Calculated properties

compound; space group; system; theory; remark; ionization potential [eV]
trigonal Zn2SrF6(11-20) slab; P-31m; 5.3 Å film; r2SCAN; -; 8.26
Sn5S6; C2/m; (010) surface, 11.2 Å film; HSE06; -; 5.26
CdZn4S5; Imm2; (100) surface, 7.7 Å film; TM; -; 6.07
InGa2N2As; P3m1; (11-20) surface, 7.1 Å film; HSE06; -; 5.39
orthorhombic Ag3PTe4(100) slab; Pmn21; 8.7 Å film; HSE06; -; 4.86
Pb4SnSSe4; I4/m; (110) surface, 13.5 Å film; r2SCAN; -; 4.53
germanium monosulfide; -; substitutional Al on the Ge site (Al_Ge) in a sheet, 1 in 16; r2SCAN; doubtful; 5.01
monoclinic Al2InSb3(100) slab; C2; 13.3 Å film; PBEsol; -; 4.75
Sr2HfTe4; Pbam; (010) surface, 19.7 Å film; PBEsol; -; 4.35
uranyl fluoride; -; substitutional Se on the F site (Se_F) in a sheet, 1 in 14; LDA+U+SOC; doubtful: the result may have an error that comes from the set-up or the analysis; 7.91
rhombohedral cadmium cyanamide(11-20) slab; R-3m; 8.8 Å film; PBEsol; -; 5.00
trigonal GaInTe(11-20) slab; P3m1; 4.2 Å film; PBEsol; -; 4.26